At the r2SCAN on HSE06 geometries level, the Cd_Si defect in diamond cubic Si (space group Fd-3m) (charge 0, spin 1, about C3v symmetry, nucleus: Si with 4 Si at 2.31 to 2.36 Å, 2.31 Å from the atom with the most spin, mean of 3 alike) (remark: the ground state is unsure) shows a ∫(ρ↑ − ρ↓) dV over the atom's Voronoi cell of 0.009 electrons.